First-principles data

Task: estimate the r2SCAN meta-GGA result for the (103) surface of Zr2TiAl3 (space group P4/mmm) (slab: large).
Answer: adsorption energy of F by r2SCAN -2.642 eV